DFT results

Calculations on Ni2MnIn [I4/mmm] with r2SCAN yield a mean Bader basin volume (Ni) of 13.7 Å³, a mean Bader basin volume (Mn) of 11.7 Å³ and a mean Bader basin volume (In) of 15.8 Å³. Calculations on orthorhombic Rh3ScSi2 [Imma, #74] with r2SCAN yield a mean Bader basin volume (Sc) of 11.9 Å³, a mean Bader basin volume (Rh) of 18.8 Å³ and a mean Bader basin volume (Si) of 11.4 Å³. With r2SCAN, we obtain for trigonal Zn2Ag2Mg3P4 [P-3m1, #164] a mean Bader basin volume (Mg) of 6.4 Å³, a mean Bader basin volume (Ag) of 20.7 Å³, a mean Bader basin volume (Zn) of 14.4 Å³ and a mean Bader basin volume (P) of 27.2 Å³. Calculations on rhombohedral Zr2SbS [R3m, #160] with r2SCAN yield a mean Bader basin volume (Zr) of 15.3 Å³, a mean Bader basin volume (Sb) of 31.1 Å³ and a mean Bader basin volume (S) of 21.9 Å³. With r²SCAN+rVV10, we obtain for trigonal Mo3WTe4Se4 [P3m1, #156] a mean Bader basin volume (W) of 14.9 Å³, a mean Bader basin volume (Mo) of 15.2 Å³, a mean Bader basin volume (Te) of 28.8 Å³ and a mean Bader basin volume (Se) of 25.2 Å³. With r2SCAN, we obtain for cubic GaInZr6 [Pm-3, #200] a mean Bader basin volume (Zr) of 19.8 Å³, a mean Bader basin volume (In) of 28.4 Å³ and a mean Bader basin volume (Ga) of 26.1 Å³. With r2SCAN, we obtain for monoclinic AuPd8Fe2 [C2/m, #12] a mean Bader basin volume (Fe) of 10.5 Å³, a mean Bader basin volume (Pd) of 15.5 Å³ and a mean Bader basin volume (Au) of 17.6 Å³. Calculations on CuTe [P4/nmm] with r²SCAN+rVV10 yield a mean Bader basin volume (Cu) of 13.5 Å³ and a mean Bader basin volume (Te) of 31.8 Å³. Calculations on tetragonal Ni2CoMn [P4/mmm, #123] with r2SCAN yield a mean Bader basin volume (Mn) of 10.3 Å³, a mean Bader basin volume (Co) of 11.4 Å³ and a mean Bader basin volume (Ni) of 12.0 Å³. With r2SCAN, we obtain for tetragonal AlNi14W [P4/mmm, #123] a mean Bader basin volume (W) of 13.2 Å³, a mean Bader basin volume (Ni) of 11.2 Å³ and a mean Bader basin volume (Al) of 4.8 Å³. With r2SCAN, we obtain for orthorhombic Ga2PtY [Cmcm, #63] a mean Bader basin volume (Y) of 15.0 Å³, a mean Bader basin volume (Pt) of 24.7 Å³ and a mean Bader basin volume (Ga) of 16.8 Å³. With r²SCAN+rVV10, we obtain for monoclinic CrInS3 [P2_1/m, #11] a mean Bader basin volume (In) of 16.2 Å³, a mean Bader basin volume (Cr) of 9.8 Å³ and a mean Bader basin volume (S) of 24.8 Å³. With r²SCAN+U, we obtain for Cs3VF6 [P21/c] a mean Bader basin volume (Cs) of 35.3 Å³, a mean Bader basin volume (V) of 7.8 Å³ and a mean Bader basin volume (F) of 16.4 Å³. Calculations on monoclinic Mo6WTa2 [C2/m, #12] with r2SCAN yield a mean Bader basin volume (Ta) of 15.0 Å³, a mean Bader basin volume (W) of 17.8 Å³ and a mean Bader basin volume (Mo) of 16.2 Å³. With r2SCAN, we obtain for FrPdIO6 [P312] a mean Bader basin volume (Fr) of 42.0 Å³, a mean Bader basin volume (Pd) of 11.3 Å³, a mean Bader basin volume (I) of 8.9 Å³ and a mean Bader basin volume (O) of 15.2 Å³. Calculations on RhPt7B3 [Cm] with r2SCAN yield a mean Bader basin volume (Rh) of 13.7 Å³, a mean Bader basin volume (Pt) of 16.5 Å³ and a mean Bader basin volume (B) of 5.8 Å³.